Calculated properties

Q: What does rev-vdW-DF2 give for a 2D sheet of CdSiSeTe2 (two layers, turned 180°, Te over Se) (remark: doubtful)?
A: The work function is 4.75 eV.

Q: What does PET-OMat-S (machine-learned potential) give for Cu2TlInSe2S2 (No. 81) (2 + 2 superlattice)?
A: The bulk modulus is 53 GPa.

Task: estimate the DFT-PBE result for half-Heusler TiPtGe.
Answer: mean electron mass 0.56 m_e

Q: What does DFT-PBEsol give for CdZnSeS (No. 25) (1 + 1 superlattice)?
A: The volume is 23.8 Å³/atom.